DFT results

- CoV(BO3)2 (space group R-3): HSE06 theoretical smallest direct band-gap energy Eg,dir 2.41 eV